## hydroxylated α-cristobalite SiO2(101) surface with a single-silanol density of 4.9 OH/nm², etch step (*CH2)2(*O)SiF + H(g) → (*CH2)(*O)SiHF + *CH2• (H• breaking the Si-C back bond, from the Si side; CH2 in place of two of the site's O neighbours), A = 1.63 nm² per surface cell
ωB97M-V//r²SCAN+rVV10 with a CCSD(T) cluster correction results
remark: this method missed its lab check on barriers; semilocal DFT tends to lower or remove radicals' barriers
activation energy from the adsorbed state: 0.88 eV
transition-state energy vs. reactants at infinite separation: 0.89 eV
Eb,rev: 0.71 eV
overall activation barrier (maximum energy increase from any state to a subsequent one): 0.89 eV